Calculated properties

Crystal	Symmetry	Case	Functional	Result
In1 Nb3	Pm3̄n	Na-on-In substitution (NaIn), 1 in 8	r²SCAN+SOC	substitutional energy 3.67 eV
Cu2 In2 S1 Se3	C2	-	r²SCAN+D3(BJ)	formation energy per atom -0.57 eV atom⁻¹